Crystal & Symmetry & System & Method & Result \\
\hline
MoGeSi & Cmmm & - & DFT-r2SCAN & formation energy per atom -0.25 eV/atom \\
Ni2SeS & R3m & 1 + 1 superlattice & LAK & calculated energy band gap 0.00 eV \\
Sn2Ge2Se2TeS & Pm & 1 + 1 superlattice & r2SCAN+rVV10 & average distance between Te and its 3 nearest neighbours 2.747 Å; average distance between S and its 3 nearest neighbours 2.642 Å \\
ZrVSiGe & Pmm2, #25 & - & rVV10 & density of states within about 0.4 eV of the Fermi energy 0.807 states/eV per atom \\